With DFT (PBEsol), we obtain for Se (Pmma) ((010) biaxial strain, ε = -0.75%) a cell length a of 7.829 angstrom, a unit cell dimension b of 2.776 angstrom, a c-axis lattice parameter of 4.008 angstrom, a mass density of 6.022 g/cm3, a mean NN distance of 2.651 angstrom and a shortest Se–neighbor distance in the first coordination shell of 2.651 angstrom. In the lab, unstrained Se (hexagonal (metallic), P3121) shows a density of 4.79 g/cm³.

With DFT (PBEsol), we obtain for Fe4Ni (Fmmm) ((001) biaxial strain, ε = +2%) a cell length a of 2.894 angstrom, a unit cell dimension b of 3.982 angstrom, a c-axis lattice parameter of 19.25 angstrom, a mass density of 8.448 g/cm3, a mean NN distance of 2.404 angstrom and a shortest Ni–neighbor distance in the first coordination shell of 2.400 angstrom.

With DFT (PBEsol), we obtain for NiAl2 (P-3m1) a cell length a of 2.781 angstrom, a c-axis lattice parameter of 6.047 angstrom, a mass density of 4.619 g/cm3, a mean NN distance of 2.454 angstrom, a shortest Al–neighbor distance in the first coordination shell of 2.454 angstrom and a longest Al bond length in the first coordination shell of 2.454 angstrom.

With DFT (LDA), we obtain for In6PAs3Sb2 (Pmm2) a cell length a of 4.358 angstrom, a unit cell dimension b of 4.360 angstrom, a c-axis lattice parameter of 18.34 angstrom, a mass density of 5.662 g/cm3 and a mean NN distance of 2.647 angstrom.

With PBE+D3(BJ), we obtain for TaW3S4Se4 (P3m1) (uniaxially strained by -1% along [1-100]) a cell length a of 3.230 angstrom, a c-axis lattice parameter of 24.83 angstrom, a mass density of 8.653 g/cm3, a mean NN distance of 2.468 angstrom, a shortest Ta–neighbor distance in the first coordination shell of 2.447 angstrom and a longest Ta bond length in the first coordination shell of 2.456 angstrom.

With DFT (r2SCAN), we obtain for Ag11CuSn4 (Fmm2) a cell length a of 9.546 angstrom, a unit cell dimension b of 11.90 angstrom, a c-axis lattice parameter of 10.40 angstrom, a mass density of 9.703 g/cm3, a mean NN distance of 2.904 angstrom and a shortest Ag–neighbor distance in the first coordination shell of 2.882 angstrom.

Calculations on NaAg2PS4 (I-42m) with DFT (LDA) yield a cell length a of 5.965 angstrom, a c-axis lattice parameter of 9.386 angstrom, a mass density of 3.957 g/cm3, a mean NN distance of 2.243 angstrom, a shortest S–neighbor distance in the first coordination shell of 2.052 angstrom and a longest S bond length in the first coordination shell of 2.052 angstrom.

With DFT (PBE), we obtain for LiTlSnSb2 (P-4m2) a cell length a of 4.673 angstrom, a c-axis lattice parameter of 8.167 angstrom, a mass density of 5.339 g/cm3 and a mean NN distance of 2.999 angstrom.

Calculations on Lu4IrCuZn2 (R-3m) with DFT (r2SCAN) yield a cell length a of 4.807 angstrom, a c-axis lattice parameter of 23.55 angstrom, a mass density of 11.48 g/cm3 and a mean NN distance of 2.919 angstrom.

With DFT (PBE), we obtain for TiVGe (Pnma) a cell length a of 6.664 angstrom, a unit cell dimension b of 3.386 angstrom and a c-axis lattice parameter of 8.067 angstrom.

Calculations on Mg3Zn4O7 (R3m) with DFT (PBE) yield a cell length a of 3.268 angstrom, a c-axis lattice parameter of 55.93 angstrom, a mass density of 4.300 g/cm3 and a mean NN distance of 1.997 angstrom.

Calculations on Ti9Nb (P-6m2) (at 5 GPa) with DFT (r2SCAN) yield a cell length a of 2.890 angstrom, a c-axis lattice parameter of 23.18 angstrom, a mass density of 5.188 g/cm3, a mean NN distance of 2.832 angstrom, a shortest Nb–neighbor distance in the first coordination shell of 2.890 angstrom and a longest Nb bond length in the first coordination shell of 2.940 angstrom.

Calculations on Ca4SbNbS8 (C2/m) with DFT (PBE) yield a cell length a of 15.24 angstrom, a unit cell dimension b of 5.012 angstrom, a c-axis lattice parameter of 9.728 angstrom, a mass density of 3.010 g/cm3, a mean NN distance of 2.570 angstrom and a conventional unit-cell parameter β of 110.3 °.

Calculations on MgCdZn3O5 (R3m) (-1.5% biaxial strain in the (10-10) plane) with DFT (PBE) yield a cell length a of 3.354 angstrom, a c-axis lattice parameter of 40.72 angstrom, a mass density of 5.270 g/cm3, a mean NN distance of 1.998 angstrom, a shortest Cd–neighbor distance in the first coordination shell of 2.163 angstrom and a longest Cd bond length in the first coordination shell of 2.218 angstrom.

With PBE+D3(BJ), we obtain for PtSSe (C2/m) a cell length a of 11.53 angstrom, a unit cell dimension b of 3.667 angstrom, a c-axis lattice parameter of 6.344 angstrom, a mass density of 9.011 g/cm3, a mean NN distance of 2.434 angstrom and a conventional unit-cell parameter β of 122.8 °.

With DFT (PBEsol), we obtain for t-ZrO2 (uniaxially strained by -1.2% along [001]) a cell length a of 3.592 angstrom, a c-axis lattice parameter of 5.114 angstrom, a mass density of 6.203 g/cm3, a mean NN distance of 2.082 angstrom, a shortest Zr–neighbor distance in the first coordination shell of 2.082 angstrom and a longest Zr bond length in the first coordination shell of 2.082 angstrom. When unstrained ZrO2 (tetragonal, P42/nmc) is measured, a = 5.11 Å (face-centred fluorite-type cell) and the density is 6.1 g/cm³ (theoretical density).